Simulation summary

[LAK on r2SCAN geometries] amorphous Ga-Zn oxide (Ga:Zn = 2:1), O atom (bonded to 1 Ga and 3 Zn; 3.51 Å from the defect) at an O vacancy (charge 0; the missing O was bonded to 2 Ga and 1 Zn; nearest metals Ga at 1.5 Å, Ga at 1.5 Å, Zn at 2.3 Å, Ga at 2.9 Å and Ga at 3.3 Å) (remark: such values missed their lab check; a learned potential made the glass): electric quadrupole coupling constant C_Q of the O-17 nucleus = 2.62 MHz
[r²SCAN] amorphous Ga-Zn-O with Ga:Zn = 1:2, O atom (bonded to 1 Ga and 3 Zn; 3.76 Å from the defect) at an O vacancy holding one H (charge -1; as H on metal; the missing O was bonded to 1 Ga and 2 Zn; nearest metals Zn at 1.3 Å, Zn at 2.0 Å, Ga at 2.7 Å, Ga at 3.2 Å and Ga at 3.4 Å) (remark: such values missed their lab check; a learned potential made the glass; metals trap two of the electrons, and in HSE06 such forms are almost never as stable as charge +1): electric quadrupole coupling constant C_Q of the O-17 nucleus = -2.57 MHz, EFG asymmetry parameter η = 0.87
[LAK on r2SCAN geometries] amorphous In-Ga-O with In:Ga = 1:1, O atom (bonded to 2 In and 1 Ga; 3.00 Å from the defect) at interstitial H (charge -1; as H on metal; nearest metals Ga at 1.7 Å, In at 1.8 Å, Ga at 2.7 Å, In at 3.1 Å and Ga at 3.3 Å) (remark: such values missed their lab check; a learned potential made the glass; usually not the lowest form at this charge; includes a lasting rearrangement of the glass): electric quadrupole coupling constant C_Q of the O-17 nucleus = 5.52 MHz
[HSE06 on r2SCAN geometries] amorphous In-Ga-Zn oxide (In:Ga:Zn = 2:1:2), O atom (bonded to 1 In, 1 Ga and 2 Zn; 3.22 Å from the defect) at interstitial H (charge +1; as a hydroxyl; nearest metals Zn at 2.4 Å, Zn at 2.5 Å, Zn at 2.5 Å, In at 2.6 Å and In at 3.0 Å) (remark: such values missed their lab check; a learned potential made the glass; includes a lasting rearrangement of the glass): electric quadrupole coupling constant C_Q of the O-17 nucleus = 1.89 MHz
[r²SCAN] amorphous In-Ga-O with In:Ga = 2:1, O atom (bonded to 2 In and 1 Ga; to 2 In and 2 Ga without the defect; 2.83 Å from the defect) at interstitial H (charge +1; as a hydroxyl; nearest metals In at 2.5 Å, In at 2.6 Å, In at 2.8 Å, Ga at 2.9 Å and In at 3.0 Å) (remark: such values missed their lab check; a learned potential made the glass; includes a lasting rearrangement of the glass): electric quadrupole coupling constant C_Q of the O-17 nucleus = 5.84 MHz, EFG asymmetry parameter η = 0.24
[r²SCAN] glassy InGaZnO4, O atom (bonded to 2 In, 1 Ga and 1 Zn; 2.79 Å from the defect) at an O vacancy (charge +2; the missing O was bonded to 1 In and 2 Zn; nearest metals Zn at 2.0 Å, In at 2.2 Å, Zn at 2.4 Å, Ga at 2.7 Å and Ga at 2.7 Å) (remark: such values missed their lab check; a learned potential made the glass): electric quadrupole coupling constant C_Q of the O-17 nucleus = -1.65 MHz, EFG asymmetry parameter η = 0.69
[HSE06 on r2SCAN geometries] amorphous Ga-Zn oxide (Ga:Zn = 1:1), O atom (bonded to 2 Ga and 1 Zn; 3.46 Å from the defect) at interstitial H (charge -1; as a hydroxyl; nearest metals Zn at 2.4 Å, Zn at 2.5 Å, Ga at 2.6 Å, Zn at 2.7 Å and Ga at 2.9 Å) (remark: such values missed their lab check; a learned potential made the glass; metals trap two of the electrons): electric quadrupole coupling constant C_Q of the O-17 nucleus = 6.09 MHz
[r²SCAN] amorphous In-Ga-O with In:Ga = 1:2, O atom (bonded to 3 Ga; 2.76 Å from the defect) at an O vacancy holding one H (charge -1; as H on metal; the missing O was bonded to 2 In and 2 Ga; nearest metals In at 1.8 Å, Ga at 2.0 Å, In at 2.1 Å, Ga at 2.5 Å and Ga at 3.7 Å) (remark: such values missed their lab check; a learned potential made the glass; metals trap two of the electrons, and in HSE06 such forms are almost never as stable as charge +1): electric quadrupole coupling constant C_Q of the O-17 nucleus = 3.71 MHz, EFG asymmetry parameter η = 0.85
[HSE06 on r2SCAN geometries] amorphous In-Ga-O with In:Ga = 3:1, O atom (bonded to 4 In at 2.11 to 2.58 Å), defect-free, quenched sample 7 (remark: such values missed their lab check; a learned potential made the glass): electric quadrupole coupling constant C_Q of the O-17 nucleus = 3.68 MHz
[r²SCAN] amorphous multicomponent oxide with In, Ga and Zn cations in a mole ratio of 2:3:1, O atom (bonded to 2 In, 1 Ga and 1 Zn at 1.96 to 2.33 Å), defect-free, quenched sample 6 (remark: such values missed their lab check; a learned potential made the glass): electric quadrupole coupling constant C_Q of the O-17 nucleus = -2.09 MHz, EFG asymmetry parameter η = 0.60
[LAK on r2SCAN geometries] amorphous multicomponent oxide with In, Ga and Zn cations in a mole ratio of 1:2:1, O atom (bonded to 1 In, 2 Ga and 1 Zn; to 2 In, 1 Ga and 1 Zn without the defect; 2.36 Å from the defect) at an O vacancy with one H 3.9 Å away (charge -1; as H on metal; the missing O was bonded to 1 In and 2 Ga; the metals nearest to the vacant site are In at 1.4 Å, Ga at 1.7 Å, Zn at 2.2 Å, Ga at 2.8 Å and Zn at 3.6 Å) (remark: such values missed their lab check; a learned potential made the glass; metals trap two of the electrons, and in HSE06 such forms are almost never as stable as charge +1; the sign means little, as η is near 1): electric quadrupole coupling constant C_Q of the O-17 nucleus = -4.18 MHz
[LAK on r2SCAN geometries] amorphous multicomponent oxide with In, Ga and Zn cations in a mole ratio of 1:4:1, O atom (bonded to 2 Ga and 1 Zn; 3.85 Å from the defect) at interstitial H (charge -1; as a hydroxyl; nearest metals Ga at 2.5 Å, Zn at 2.7 Å, In at 2.7 Å, Ga at 3.0 Å and In at 3.0 Å) (remark: such values missed their lab check; a learned potential made the glass; it may ionize in a larger cell; metals trap two of the electrons, and in HSE06 such forms are almost never as stable as charge +1; includes a lasting rearrangement of the glass): electric quadrupole coupling constant C_Q of the O-17 nucleus = 4.70 MHz
[HSE06 on r2SCAN geometries] amorphous In-Zn oxide (In:Zn = 1:2), O atom (neighbours Zn at 1.98 Å (which has 4 O), Zn at 2.09 Å (4 O), In at 2.10 Å (4 O), Zn at 2.13 Å (3 O); 2.38 Å from the defect) at an O vacancy with one H 2.5 Å away (charge -1; as H on metal; the missing O was bonded to 1 In and 3 Zn; the metals nearest to the vacant site are In at 1.6 Å, Zn at 1.8 Å, Zn at 1.8 Å, Zn at 2.1 Å and In at 3.4 Å) (remark: such values missed their lab check; a learned potential made the glass; it may ionize in a larger cell; metals trap two of the electrons, and in HSE06 such forms are almost never as stable as charge +1): electric quadrupole coupling constant C_Q of the O-17 nucleus = 2.14 MHz, EFG asymmetry parameter η = 0.62
[LAK on r2SCAN geometries] amorphous In-Zn-O with In:Zn = 1:1, O atom (bonded to 3 In and 1 Zn; 3.33 Å from the defect) at interstitial H (charge -1; as a hydroxyl; nearest metals In at 2.5 Å, In at 2.7 Å, In at 2.8 Å, In at 2.8 Å and In at 3.1 Å) (remark: such values missed their lab check; a learned potential made the glass; it may ionize in a larger cell; metals trap two of the electrons, and in HSE06 such forms are almost never as stable as charge +1): electric quadrupole coupling constant C_Q of the O-17 nucleus = -2.54 MHz
[LAK on r2SCAN geometries] amorphous multicomponent oxide with In, Ga and Zn cations in a mole ratio of 1:1:4, O atom (bonded to 1 Ga and 3 Zn; 3.27 Å from the defect) at interstitial H (charge -1; as H on metal; nearest metals Zn at 1.6 Å, Ga at 2.2 Å, Ga at 2.6 Å, Ga at 3.0 Å and Zn at 3.1 Å) (remark: such values missed their lab check; a learned potential made the glass; usually not the lowest form at this charge; includes a lasting rearrangement of the glass): electric quadrupole coupling constant C_Q of the O-17 nucleus = 4.17 MHz
[r²SCAN] amorphous In2O3, O atom (neighbours In at 2.15 Å (which has 6 O), In at 2.16 Å (5 O), In at 2.19 Å (5 O), In at 2.33 Å (4 O); 2.47 Å from the defect) at an O vacancy holding two H (charge 0; as two H on metals; the missing O was bonded to 4 In; nearest metals In at 2.0 Å, In at 2.2 Å, In at 2.3 Å, In at 2.4 Å and In at 3.3 Å) (remark: such values missed their lab check; a learned potential made the glass): electric quadrupole coupling constant C_Q of the O-17 nucleus = 2.47 MHz, EFG asymmetry parameter η = 0.42